First-principles data

Crystal; Case; Theory; Remark; Result
theta-phase CuAl2, (112)[1-10] symmetric tilt GB, Mg on Al site; Γ = 1/0.83 atoms/nm²; PBEsol; "not checked against measurements; the fracture surfaces are metastable"; effect of solute on work of separation, per solute atom, Rice-Wang (positive = cohesion-enhancing, negative = embrittling), without solute rearrangement to other surface sites 0.21 eV
O at the Σ5 symmetric tilt grain boundary with [001] tilt axis and (210) GB plane in bcc Mo; Γ = 1/0.89 atoms/nm²; PBEsol; only its sign in r2SCAN was checked against measurements; free-surface minus interface segregation energy per solute atom (Rice-Wang, negative = embrittling), with the most stable site on either fracture surface -2.18 eV
In at the Σ3 (112)[1-10] symmetric tilt grain boundary in fcc Cu; one solute atom per 0.63 nm²; r2SCAN; only its sign was checked against measurements; "free-surface minus interface segregation energy per solute atom (Rice-Wang, negative = embrittling), with the most stable site on either fracture surface -0.92 eV; change in the Griffith work of interfacial separation due to the solute (most stable site on either fracture surface) -0.24 J/m²"
Hf at the coincidence interface of Cu(111) with N-terminated TiN(111); one solute atom per 0.66 nm², matched at 4:3 surface cells, rotated by 30°, TiN strained by -2.4% and -2.4%; RPBE; "the same calculation in r2SCAN missed its lab check; an idealized interface, with no sites tried inside the TiN; the two sides sheared, so it depends on the coverage"; change in Griffith work of interfacial separation per solute atom (Rice-Wang, negative if embrittling), solute on the TiN fracture surface -0.64 eV
interstitial N at the coincidence interface of Al3Sc(111) with Ta-terminated WC-type TaN(0001); one solute atom per 0.87 nm², with TaN strained -1.6% and -1.6% to fit a 1:4 surface-cell match at 0° rotation; PBEsol; "the same calculation in r2SCAN missed its lab check; an idealized interface, with no sites tried inside the TaN; the conductor would break within itself first"; change in Griffith work of interfacial separation per solute atom (Rice-Wang, negative if embrittling), solute on the TaN fracture surface -1.41 eV
zinc at the coincidence interface joining Cu(111) to bcc Ta(110); Γ = 1/0.78 atoms/nm², 14:10 interface supercell, twisted by 10.2°, Ta lattice strained 3.1% and -2.7%; r2SCAN; "this method missed its lab check; an idealized interface, with no sites tried inside the Ta; the conductor would break within itself first"; "Rice-Wang change in cleavage work per impurity atom (negative when embrittling), impurity left on the Cu side of the cleaved interface -0.17 eV; ΔW_sep per unit area, solute staying with the Cu slab on separation -0.04 J/m²"
Ta at the coincidence interface of Mo(110) with Ta-terminated WC-type TaN(0001); one solute atom per 1.05 nm², with TaN strained 1.4% and -0.7% to fit a 15:14 surface-cell match at 0.4° rotation; RPBE; "the same calculation in r2SCAN missed its lab check; an idealized interface, with no sites tried inside the TaN"; change in Griffith work of interfacial separation per solute atom (Rice-Wang, negative if embrittling), solute on the TaN fracture surface 1.67 eV
tungsten segregated at the Ru(0001)∥N-terminated WC-type TaN(0001) coincidence interface; one solute atom per 1.01 nm², with TaN strained 2.2% and 2.2% to fit a 16:13 surface-cell match at 13.9° rotation; r2SCAN; "this method missed its lab check; an idealized interface, with no sites tried inside the TaN; may not be fully relaxed; the fracture surfaces are metastable"; "change in Griffith work of interfacial separation per solute atom (Rice-Wang, negative if embrittling), solute on the TaN fracture surface 0.69 eV; segregation-induced change in W_sep per unit area (solute staying on the TaN fracture surface) 0.11 J/m²"
Si at the Mo(110)/TiN(111) coincidence interface with N-terminated TiN; one solute atom per 0.98 nm², with TiN strained 0.2% and -2.7% to fit a 14:13 surface-cell match at 0.8° rotation; PBEsol; "the same calculation in r2SCAN missed its lab check; an idealized interface, with no sites tried inside the TiN; the fracture surfaces are metastable"; Rice-Wang change in cleavage work per impurity atom (negative when embrittling), impurity left on the Mo side of the cleaved interface -1.19 eV
P substituting for Sc at the Σ11 (113)[1-10] symmetric tilt grain boundary in L12 Al3Sc; one solute atom per 1.11 nm²; r2SCAN; not checked against measurements; "free-surface minus interface segregation energy per solute atom (Rice-Wang, negative = embrittling), with the most stable site on either fracture surface -0.96 eV; change in the Griffith work of interfacial separation due to the solute (most stable site on either fracture surface) -0.14 J/m²; segregation energy at the free surface for the solute in its preferred site on either fracture surface, zero at a substitutional site in bulk Al3Sc (negative = segregates) -2.50 eV"
interstitial H at the coincidence interface of Al-terminated θ-CuAl2(001) with two sheets of graphene; one solute atom per 1.08 nm², matched at 3:20 surface cells, rotated by 15°, graphene strained by 3.5% and -0.4%; RPBE+D4; "the same calculation in r2SCAN missed its lab check; an idealized interface, with no sites tried inside the graphene"; change in Griffith work of interfacial separation per solute atom (Rice-Wang, negative if embrittling), solute on the CuAl2 fracture surface 0.02 eV
chlorine at the commensurate interface between Cu(111) and the Ta-terminated (0001) surface of trigonal Ta2N; one solute atom per 0.72 nm², with Ta2N strained -1.2% and -1.2% to fit a 13:9 surface-cell match at 13.9° rotation; RPBE; "the same calculation in r2SCAN missed its lab check; an idealized interface, with no sites tried inside the Ta2N; the conductor would break within itself first"; Rice-Wang change in cleavage work per impurity atom (negative when embrittling), impurity left on the Cu side of the cleaved interface -3.12 eV
S substituting for Al at the coincidence interface of Al-terminated θ-CuAl2(001) with TiN(001); one solute atom per 0.72 nm², with TiN strained 0.3% and 0.3% to fit a 1:4 surface-cell match at 0° rotation; PBEsol; "the same calculation in r2SCAN missed its lab check; an idealized interface, with no sites tried inside the TiN"; change in Griffith work of interfacial separation per solute atom (Rice-Wang, negative if embrittling), solute on the CuAl2 fracture surface -1.63 eV
Si substituting for Al at the coincidence interface of Al3Sc(111) with Ru(0001); one solute atom per 0.87 nm², matched at 3:13 surface cells, rotated by 16.1°, Ru strained by 2.7% and 2.7%; r2SCAN; "this method missed its lab check; an idealized interface, with no sites tried inside the Ru; the conductor would break within itself first"; "change in Griffith work of interfacial separation per solute atom (Rice-Wang, negative if embrittling), solute on the Al3Sc fracture surface -0.14 eV; segregation-induced change in W_sep per unit area (solute staying on the Al3Sc fracture surface) -0.03 J/m²"
B substituting for Si at the coincidence interface of tetragonal MoSi2(110) with β-Si3N4(0001); one solute atom per 0.53 nm², with Si3N4 strained 3.1% and 2.8% to fit a 3:1 surface-cell match at 29.9° rotation; RPBE; "the same calculation in r2SCAN missed its lab check; an idealized interface, with no sites tried inside the Si3N4; the fracture surfaces are metastable; includes a transfer of charge that parted faces wouldn't have"; change in Griffith work of interfacial separation per solute atom (Rice-Wang, negative if embrittling), solute on the Si3N4 fracture surface 1.39 eV
S substituting for Co at the coincidence interface of Si-terminated CoSi2(111) with Ta-terminated WC-type TaN(0001); one solute atom per 0.86 nm², matched at 7:12 surface cells, rotated by 10.9°, TaN strained by -2.2% and -2.2%; r2SCAN; "this method missed its lab check; an idealized interface, with no sites tried inside the TaN; the conductor would break within itself first"; "change in Griffith work of interfacial separation per solute atom (Rice-Wang, negative if embrittling), solute on the CoSi2 fracture surface -2.24 eV; segregation-induced change in W_sep per unit area (solute staying on the CoSi2 fracture surface) -0.42 J/m²"
interstitial B at the coincidence interface of C54 TiSi2(001) with Ta-terminated WC-type TaN(0001); one solute atom per 1.38 nm², matched at 7:19 surface cells, rotated by 4.2°, TaN strained by -1.2% and -1.8%, with a the shortest axis and c the longest; RPBE; "the same calculation in r2SCAN missed its lab check; an idealized interface, with no sites tried inside the TaN; the conductor would break within itself first"; change in Griffith work of interfacial separation per solute atom (Rice-Wang, negative if embrittling), solute on the TaN fracture surface 0.57 eV
Ti at the Cu/α-Al2O3 coincidence phase boundary, (111) plane of Cu against the O-terminated (0001) plane of α-Al2O3; one solute atom per 0.72 nm², with Al2O3 strained -4.2% and -4.2% to fit a 13:4 surface-cell match at 13.9° rotation; RPBE; "the same calculation in r2SCAN missed its lab check; an idealized interface, with no sites tried inside the Al2O3; a lower, rearranged form isn't counted; the host has moments that may be an artifact; the conductor would break within itself first; the fracture surfaces are metastable; the bare oxygen-rich face may have a lower form"; Rice-Wang change in cleavage work per impurity atom (negative when embrittling), impurity left on the Cu side of the cleaved interface 5.59 eV
Cl substituting for Cu at the coincidence interface of Al-terminated θ-CuAl2(001) with Ti(0001); Γ = 1/1.08 atoms/nm², 3:15 interface supercell, twisted by 15°, Ti lattice strained 0.1% and -3.6%; PBEsol; "the same calculation in r2SCAN missed its lab check; an idealized interface, with no sites tried inside the Ti; the partner has distorted; the interface was relaxed in a higher electronic state; the conductor would break within itself first"; change in Griffith work of interfacial separation per solute atom (Rice-Wang, negative if embrittling), solute on the CuAl2 fracture surface -0.53 eV
Sb_Si at the (211) twin boundary in C11b WSi2; Γ = 1/0.85 atoms/nm²; r2SCAN; not checked against measurements; "effect of solute on work of separation, per solute atom, Rice-Wang (positive = cohesion-enhancing, negative = embrittling), without solute rearrangement to other surface sites -1.41 eV; work of separation with solute minus that without, per area (solute not moved to another surface site after cleavage) -0.26 J/m²; E_seg^FS (substitutional in bulk WSi2 → as-cleaved surface site, negative = bound) -2.65 eV"
interstitial O at the (101) twin boundary in MnP-type NiSi; one solute atom per 1.01 nm²; RPBE; "not checked against measurements; the fracture surfaces are metastable"; effect of solute on work of separation, per solute atom, Rice-Wang (positive = cohesion-enhancing, negative = embrittling), without solute rearrangement to other surface sites -1.65 eV
interstitial F at the Σ5 (310)[001] symmetric tilt grain boundary in fluorite NiSi2; one solute atom per 0.92 nm²; RPBE; "not checked against measurements; the fracture surfaces are metastable; the cut leaves faces that lie above the crystal's plain ones"; free-surface minus interface segregation energy per solute atom (Rice-Wang, negative = embrittling), with the most stable site on either fracture surface -1.58 eV
Co at the coincidence interface of Mo(110) with β-Si3N4(0001); one solute atom per 1.05 nm², matched at 15:2 surface cells, rotated by 19.5°, Si3N4 strained by 3.6% and 1.5%; RPBE; "the same calculation in r2SCAN missed its lab check; an idealized interface, with no sites tried inside the Si3N4"; Rice-Wang change in cleavage work per impurity atom (negative when embrittling), impurity left on the Mo side of the cleaved interface 0.79 eV
Zr substituting for Ni at the Σ3 (112)[1-10] symmetric tilt grain boundary in CsCl-type NiAl; one solute atom per 0.80 nm²; RPBE; not checked against measurements; free-surface minus interface segregation energy per solute atom (Rice-Wang, negative = embrittling), with the most stable site on either fracture surface -1.03 eV